DFT results

We ran transition-state theory on r2SCAN+rVV10 (no better than guessing on published processes) on the initial uptake of tricarbonyl(trimethylenemethane)ruthenium after the inhibitor trimethoxy(propyl)silane (100 Pa; a full layer wherever it stays) on amorphous Si3N4 with 4.3 NH2 and 4.3 NH per nm² versus amorphous SiO2 with 4.1 OH per nm² (precursor at 10 Pa) (remark: this method missed its lab check on sticking probabilities; first steps on ideal surfaces, not a film's selectivity; one patch of a glass that a learned potential made; the limits are for a further step that takes 1 s or no time; the reference surface relaxed to a lower form; the slab has a lower form; this approach missed its lab check on selectivity) and found that its lower limit of log10 of the uptake rate on Si3N4 over that on SiO2 (150 °C) is -6.2, its lower limit of log10 of the uptake rate on Si3N4 over that on SiO2 (250 °C) is -6.6, its lower limit of log10 of the uptake rate on Si3N4 over that on SiO2 (350 °C) is -5.3, its upper limit of log10 of the uptake rate on Si3N4 over that on SiO2 (150 °C) is -2.2, its upper limit of log10 of the uptake rate on Si3N4 over that on SiO2 (250 °C) is 0.0 and its upper limit of log10 of the uptake rate on Si3N4 over that on SiO2 (350 °C) is 2.2.